formula	symmetry	method	calculated band gap [eV]
MgTiIr2	Fm-3m, cubic	r²SCAN	0.1